First-principles data

1. OsSbS (P21/c): DFT (r2SCAN) electron DOS mass mde 4.1 m_0, NC (300 K) 2.1e+20 cm^-3, energy offset of the second conduction band from the first 0.00 eV, effective mass of holes 0.92 m_0, hole DOS effective mass 2.1 m_0, valence-band effective DOS at room temperature 7.4e+19 cm^-3
2. Ba2ScO3Cl (P4/nmm): r2SCAN with spin–orbit coupling SOC-induced valence-band spin splitting 0.00 meV, k-linear spin-splitting coefficient of the valence band 0.00 eV Å, conduction-band spin splitting Δc 0.00 meV, conduction band spin splitting parameter αc 0.00 eV Å
3. CaYb(CN2)Cl2 (Cm): hybrid DFT (HSE06) calculated band gap 3.20 eV
4. LaCoAsO6 (C2): r2SCAN+U calculated smallest direct band-gap energy Eg,dir 1.68 eV
5. La5Au2O2 (Fmmm): r2SCAN+rVV10 La 5d orbital occupancy per atom 2.0, normalized first moment of the occupied La 5d projected density of states about EF -2.22 eV, La 4f orbital occupancy per atom 0.2, normalized first moment of the occupied La 4f projected density of states about EF -2.98 eV, Au 5d orbital occupancy per atom 9.5, normalized first moment of the occupied Au 5d projected density of states about EF -4.96 eV
6. PdPt3Cu6 (P21/m): DFT (r2SCAN) plasma frequency 5.14 eV, root-mean-square Fermi velocity 5.69 ×10⁵ m/s, figure of merit ρ0λ 11.4 ×10⁻¹⁶ Ω m², minimum plasma frequency 4.95 eV, ħω_p (max) 5.34 eV, product of resistivity and electron mean free path along the most favourable axis 10.4 ×10⁻¹⁶ Ω m²
7. dysprosium ruthenate (Dy2Ru2O7) (Fd-3m): DFT (r2SCAN) (remark: 4f levels left out) E_hull 0.0 meV per atom, mass density 8.15 g/cc, total magnetic moment μ_tot excluding 4f electrons 0.00 μB per formula unit
8. Ni2ZrSi (Cmcm): DFT (r2SCAN) mean Bader charge on nickel atoms -0.69 e, mean Bader charge on zirconium atoms 1.65 e, mean Bader charge on silicon atoms -0.26 e
9. KNa3Pa2Se6 (C2/m): r2SCAN+rVV10 K 3p orbital occupancy per atom 6.0, potassium 3p band centre (filled states only, valence band top at zero) -13.81 eV, Pa 6d orbital occupancy per atom 2.4, Pa 5f orbital occupancy per atom 1.8, protactinium 5f band centre (filled states only, valence band top at zero) -0.98 eV, Se 4p orbital occupancy per atom 4.7
10. Rh2PdZn4 (I4/mmm): DFT (r2SCAN) absorptive part of the interband relative permittivity at 3 eV 12, absorptive part of the interband relative permittivity at 5 eV 5.7
11. YTiRh2 (P4/mmm): DFT (r2SCAN) Y 4d partial density of states at the Fermi level per eV per Y atom 0.65, Ti 3d partial density of states at the Fermi level per eV per Ti atom 1.02, Rh 4d partial density of states at the Fermi level per eV per Rh atom 0.37
12. Ba2Gd(BO3)2Cl (P21/m): DFT (r2SCAN) net magnetization 0.00 Bohr magnetons per atom
13. K2PaWO6 (Fm-3m): DFT (r2SCAN) reflectance at 450 nm 10 %, reflectance at 550 nm 8 %, reflectance at 633 nm 6 %, reflectance at 650 nm 7 %
14. Mg8RhBi2 (C2/m): DFT (r2SCAN) average QTAIM atomic volume of Mg 9.2 Å^3, average QTAIM atomic volume of Rh 68.0 Å^3, average QTAIM atomic volume of Bi 55.8 Å^3
15. Ta5As4 (I4/m): DFT (r2SCAN) (remark: metallic, and in good metals electrons carry most of the heat) carrier thermal conductivity at room temperature according to the Wiedemann–Franz law 15 W/m-K, B/G ratio 1.73, longitudinal sound velocity 4.51 km s⁻¹, shear wave velocity 2.58 km s⁻¹, average acoustic velocity 2.86 km s⁻¹, Debye temperature TD 322 K, minimum lattice thermal conductivity 0.77 W/m-K
16. YbAsS (Pnma): DFT (r2SCAN) formation energy per atom -1.54 eV per atom